Computed values

formula, symmetry, method, slope of ln(magnetic moment) vs. ln(volume), modulus of hydrostatic compression [GPa]
Mn5W2SiB2, No. 127, r2SCAN, 4.51, 268
PtPdCo, No. 63, r2SCAN, 0.21, 211
Ni3Co7, No. 38, r2SCAN, 0.41, 219
La5GeSi2, I4/mcm, r2SCAN, 1.40, 51.1
Ru4GdB4, No. 142, r2SCAN, 0.04, 255
Fe2Co4GaSi, R-3m, r2SCAN, 0.29, 221
RuZnCa2O6, No. 12, r2SCAN, 0.05, 150
Ga3Fe13, No. 38, r2SCAN, 0.68, 155